First-principles data

cation-codoped polar orthorhombic Hf0.5Zr0.5O2 containing La (3.12% of cation sites) and P (3.12% of cation sites), no applied stress, one quasirandom Hf15Zr15LaPO64 supercell, lowest-energy route found for polarity inversion of 32 f.u., path unconstrained by LDA (remark: not checked against measurements; its saddle is one of uniform reversal) → switching barrier 22.8 meV per formula unit
wz-ZnO with a cation-site Ca concentration of 25%, (0001) epitaxial film, biaxial strain of -2%, alloy modelled by one Zn36Ca12O48 SQS, spatially uniform P reversal passing through hexagonal BN-like layers by PBEsol (remark: not checked against measurements) → switching barrier 221.0 meV per formula unit, energy of the reversed state relative to the start, with the dopants left in place 5.1 meV per formula unit, spontaneous polarization (half the charge switched along c) 82.0 μC/cm²
polar Pca2₁ phase of HfO2 with 6.25 cat.% Lu and compensating vacancies on 1.56% of O sites, 0% biaxially strained (001) film, disorder represented by a single Hf30Lu2O63 SQS, concerted polarization flip along the tetragonal pathway by HSE06 on r2SCAN+rVV10 geometries (remark: not checked against measurements) → switching barrier 66.3 meV per formula unit
wz-AlN:Zn,Zr with 8.33% Zn and 8.33% Zr as percentages of all cation sites, (0001) epitaxial film, biaxial strain of +3%, alloy modelled by one Al40Zn4Zr4N48 SQS, spatially uniform P reversal passing through hexagonal BN-like layers by PBEsol (remark: not checked against measurements) → switching barrier 142.5 meV per formula unit, energy of the reversed state relative to the start, with the dopants left in place -2.5 meV per formula unit, spontaneous polarization (half the charge switched along c) 107.6 μC/cm²
cation-codoped polar orthorhombic HfO2 containing Sc (9.38% of cation sites) and V (9.38% of cation sites), zero external stress, single Hf26Sc3V3O64 SQS cell, concerted ferroelectric switching via tetragonal geometry by LDA (remark: not checked against measurements; the tetragonal structure is distorted) → switching barrier 53.9 meV per formula unit, energy of the reversed state relative to the start, with the dopants left in place 4.4 meV per formula unit, spontaneous polarization (half the charge switched along c) 49.4 μC/cm²
cation-codoped polar orthorhombic HfO2 containing Al (12.5% of cation sites) and W (6.25% of cation sites), fully relaxed at zero stress, one Hf26Al4W2O64 special quasirandom structure, uniform switching path that exchanges the polar and spacer layers by PBEsol (remark: not checked against measurements) → switching barrier 15.8 meV per formula unit, energy of the reversed state relative to the start, with the dopants left in place -22.9 meV per formula unit, spontaneous polarization (half the charge switched along c) 37.7 μC/cm²
polar orthorhombic (Pca21) HfO2 with Sc on 6.25% of the cation sites and compensating vacancies on 1.56% of the O sites, (001) film at +2% biaxial strain, one quasi-random Hf30Sc2O63 cell, lowest unconstrained path found for polarization reversal in 32 formula units by HSE06 on r2SCAN+rVV10 geometries (remark: not checked against measurements; the path passes a structure below both polar states) → switching barrier 9.0 meV per formula unit
Ti-alloyed polar Pca2₁ ZrO2 with Ti on 12.5% of cation sites, (001) film, 0% biaxial strain, one Zr28Ti4O64 SQS, lowest-barrier unconstrained switching path found, 32 f.u. by LDA (remark: not checked against measurements) → switching barrier 22.5 meV per formula unit